Compound; Symmetry; System; Functional; Result
Mg₂SnSiAs₄; I-4; (110)-plane biaxial strain: -1%; DFT-PBEsol; "cell length c 11.18 Å; ρ 4.089 g cm⁻³; average nearest-neighbor distance 2.447 Å; min. Mg–1NN distance 2.587 Å; longest center-to-vertex distance in the Mg coordination polyhedron 2.633 Å; lattice strain perpendicular to the (110) planes 0.914 %"
barium aluminum niobate (Ba₂AlNbO₆); P4/mmm; lattice parameters set to Ba₂FeNbO₆ values; SCAN; calculated direct band gap 1.295 eV
GaAl₃N₄; Cm; -1.5% biaxial strain in (001), no Poisson relaxation; DFT-PBEsol; "directionally averaged hole effective mass (harmonic mean) 0.691 m0; energy difference ΔE with respect to the unstrained lattice 7.490 meV atom⁻¹; average in-plane stress (tensile positive) -7.522 GPa"
CrB-type HfAl; -; -; WC; "DOS near E_F (about ±0.2 eV) 0.555 states/eV per atom; mean Fermi velocity ⟨v_F⟩ 4.865 10⁵ m/s"